Simulation summary

[HSE06 on r²SCAN geometries] amorphous mixed oxide of indium, gallium and zinc in the atomic proportions 1:1:2, O atom (of a hydroxyl; neighbours Zn at 2.08 Å (which has 4 O), Zn at 2.11 Å (4 O), In at 2.13 Å (5 O); H at 0.988 Å; 0.99 Å from the defect) at interstitial H (charge +1; as a hydroxyl; nearest metals Zn at 2.4 Å, Zn at 2.6 Å, Ga at 2.6 Å, In at 2.8 Å and Ga at 2.8 Å) (remark: such values missed their lab check; a learned potential made the glass): nuclear quadrupole coupling constant C_Q of ¹⁷O = -4.90 MHz, electric field gradient asymmetry parameter = 0.19
[harmonic transition-state theory on rev-vdW-DF2] CH3OH* → CH2OH* + H* step on the (10-15) facet of Ru precovered with 0.6 p-cymene per nm², 1.69 nm² cell, cymene: p-cymene (remark: this method missed its lab check on clean surfaces' barriers; the search may have missed a lower arrangement of the layer; any barrier to entering the layer is left out): base-10 logarithm of the reaction probability per incident gas molecule at 300 °C, if not blocked by the layer = 0.0